Calculated properties

## Ca3LaCr2Ti2O12 (space group P1)
r2SCAN+U results
bandgap pressure coefficient αP: -10.6 meV/GPa
theoretical derivative of the band gap with respect to ln V: 2.01 eV
slope of ln(magnetic moment) vs. ln(volume): 0.30
bulk modulus under hydrostatic loading: 190 GPa

## Sr3MnSi2O8 (space group P-3m1)
r2SCAN+U results
bandgap pressure coefficient αP: -3.8 meV/GPa
theoretical derivative of the band gap with respect to ln V: 0.40 eV
theoretical rate of change of the minimum vertical gap with the natural logarithm of volume: 0.40 eV
slope of ln(magnetic moment) vs. ln(volume): 0.02
bulk modulus under hydrostatic loading: 106 GPa

## CaNbO3 (space group P-1)
r2SCAN meta-GGA results
bandgap pressure coefficient αP: -18.4 meV/GPa
theoretical derivative of the band gap with respect to ln V: 2.50 eV
theoretical rate of change of the minimum vertical gap with the natural logarithm of volume: 2.50 eV
bulk modulus under hydrostatic loading: 136 GPa

## Cs2Mn(SO4)2·6H2O (space group P21/c)
r2SCAN+U results
bandgap pressure coefficient αP: -1.1 meV/GPa
theoretical derivative of the band gap with respect to ln V: 0.03 eV
theoretical rate of change of the minimum vertical gap with the natural logarithm of volume: -0.09 eV
slope of ln(magnetic moment) vs. ln(volume): 0.00
bulk modulus under hydrostatic loading: 24.9 GPa

## Sr7CaPd2O12 (space group R32)
r2SCAN meta-GGA results
bandgap pressure coefficient αP: 5.2 meV/GPa
theoretical derivative of the band gap with respect to ln V: -0.56 eV
theoretical rate of change of the minimum vertical gap with the natural logarithm of volume: -0.56 eV
bulk modulus under hydrostatic loading: 107 GPa

## hafnium diselenide (space group R-3m)
r2SCAN+rVV10 results
bandgap pressure coefficient αP: -120 meV/GPa
theoretical derivative of the band gap with respect to ln V: 3.25 eV
theoretical rate of change of the minimum vertical gap with the natural logarithm of volume: 0.84 eV
bulk modulus under hydrostatic loading: 27.1 GPa

## Ca2LaMoO6 (space group P21/c)
r2SCAN+U results
bandgap pressure coefficient αP: -3.8 meV/GPa
theoretical derivative of the band gap with respect to ln V: 0.51 eV
theoretical rate of change of the minimum vertical gap with the natural logarithm of volume: 0.49 eV
slope of ln(magnetic moment) vs. ln(volume): 0.36
bulk modulus under hydrostatic loading: 133 GPa

## Mg4B6O13 (space group I-43m)
r2SCAN meta-GGA results
bandgap pressure coefficient αP: 28.6 meV/GPa
theoretical derivative of the band gap with respect to ln V: -5.24 eV
theoretical rate of change of the minimum vertical gap with the natural logarithm of volume: -4.65 eV
bulk modulus under hydrostatic loading: 183 GPa

## lanthanum oxynitrate (space group Pmmn)
r2SCAN meta-GGA results
bandgap pressure coefficient αP: -40.6 meV/GPa
theoretical derivative of the band gap with respect to ln V: 3.06 eV
theoretical rate of change of the minimum vertical gap with the natural logarithm of volume: 2.77 eV
bulk modulus under hydrostatic loading: 75.4 GPa

## Mg3Ni3PdO8 (space group R-3m)
r2SCAN+U results
bandgap pressure coefficient αP: -9.2 meV/GPa
theoretical derivative of the band gap with respect to ln V: 1.50 eV
theoretical rate of change of the minimum vertical gap with the natural logarithm of volume: 1.08 eV
slope of ln(magnetic moment) vs. ln(volume): -0.02
bulk modulus under hydrostatic loading: 162 GPa

## In2Sn3S7 (space group P21/m)
r2SCAN meta-GGA results
bandgap pressure coefficient αP: -17.1 meV/GPa
theoretical derivative of the band gap with respect to ln V: 0.63 eV
theoretical rate of change of the minimum vertical gap with the natural logarithm of volume: 0.20 eV
bulk modulus under hydrostatic loading: 37.0 GPa

## TiCoBi (space group F-43m)
r2SCAN meta-GGA results
bandgap pressure coefficient αP: 7.5 meV/GPa
theoretical derivative of the band gap with respect to ln V: -1.01 eV
theoretical rate of change of the minimum vertical gap with the natural logarithm of volume: -2.21 eV
bulk modulus under hydrostatic loading: 136 GPa

## TaI2Cl2 (space group Immm)
r2SCAN+rVV10 results
bandgap pressure coefficient αP: -50.6 meV/GPa
theoretical derivative of the band gap with respect to ln V: 0.84 eV
theoretical rate of change of the minimum vertical gap with the natural logarithm of volume: 0.80 eV
bulk modulus under hydrostatic loading: 16.5 GPa

## AgSb3S5 (space group C2/m)
r2SCAN meta-GGA results
bandgap pressure coefficient αP: 0.4 meV/GPa
theoretical derivative of the band gap with respect to ln V: -0.01 eV
theoretical rate of change of the minimum vertical gap with the natural logarithm of volume: 0.15 eV
bulk modulus under hydrostatic loading: 34.8 GPa

## BaWO4 (space group P21/c)
r2SCAN meta-GGA results
bandgap pressure coefficient αP: -44.6 meV/GPa
theoretical derivative of the band gap with respect to ln V: 2.55 eV
bulk modulus under hydrostatic loading: 57.2 GPa
experimental value: BaWO4 (I41/a): bulk modulus 57 GPa; BaWO4 (scheelite, I41/a): pressure slope of the gap 8.9 meV/GPa (direct gap)

## barium hexafluoronickelate(IV) (space group R-3m)
r2SCAN+U results
bandgap pressure coefficient αP: -3.8 meV/GPa
theoretical derivative of the band gap with respect to ln V: 0.19 eV
theoretical rate of change of the minimum vertical gap with the natural logarithm of volume: 0.13 eV
bulk modulus under hydrostatic loading: 51.4 GPa

## sodium diselenide (space group P63/mmc)
r2SCAN+rVV10 results
bandgap pressure coefficient αP: -2.2 meV/GPa
theoretical derivative of the band gap with respect to ln V: 0.06 eV
theoretical rate of change of the minimum vertical gap with the natural logarithm of volume: 0.06 eV
bulk modulus under hydrostatic loading: 26.4 GPa

## CaTi2O2(PO4)2 (space group Fdd2)
r2SCAN meta-GGA results
bandgap pressure coefficient αP: -26.3 meV/GPa
theoretical derivative of the band gap with respect to ln V: 3.10 eV
theoretical rate of change of the minimum vertical gap with the natural logarithm of volume: 3.10 eV
bulk modulus under hydrostatic loading: 118 GPa

## BaSrHf2O6 (space group I-42m)
r2SCAN meta-GGA results
bandgap pressure coefficient αP: 21.7 meV/GPa
theoretical derivative of the band gap with respect to ln V: -3.53 eV
theoretical rate of change of the minimum vertical gap with the natural logarithm of volume: -3.40 eV
bulk modulus under hydrostatic loading: 163 GPa

## Sr2Zn(BO3)2 (space group C2/m)
r2SCAN meta-GGA results
bandgap pressure coefficient αP: 51.2 meV/GPa
theoretical derivative of the band gap with respect to ln V: -5.23 eV
theoretical rate of change of the minimum vertical gap with the natural logarithm of volume: -5.23 eV
bulk modulus under hydrostatic loading: 102 GPa

## olivine Tm2ZnS4
r2SCAN meta-GGA results
remark: 4f levels left out
bandgap pressure coefficient αP: -25.5 meV/GPa
theoretical derivative of the band gap with respect to ln V: 1.90 eV
theoretical rate of change of the minimum vertical gap with the natural logarithm of volume: 1.90 eV
bulk modulus under hydrostatic loading: 74.7 GPa

## RhP3O9 (space group P-1)
r2SCAN meta-GGA results
bandgap pressure coefficient αP: 12.0 meV/GPa
theoretical derivative of the band gap with respect to ln V: -0.28 eV
theoretical rate of change of the minimum vertical gap with the natural logarithm of volume: 0.00 eV
bulk modulus under hydrostatic loading: 23.3 GPa

## molybdenum dioxide (space group Fm-3m)
r2SCAN+U results
bandgap pressure coefficient αP: 14.2 meV/GPa
theoretical derivative of the band gap with respect to ln V: -4.11 eV
theoretical rate of change of the minimum vertical gap with the natural logarithm of volume: -3.44 eV
slope of ln(magnetic moment) vs. ln(volume): 0.38
bulk modulus under hydrostatic loading: 289 GPa

## Na3In(PO4)2 (space group C2/m)
r2SCAN meta-GGA results
bandgap pressure coefficient αP: 57.3 meV/GPa
theoretical derivative of the band gap with respect to ln V: -4.59 eV
theoretical rate of change of the minimum vertical gap with the natural logarithm of volume: -4.59 eV
bulk modulus under hydrostatic loading: 80.1 GPa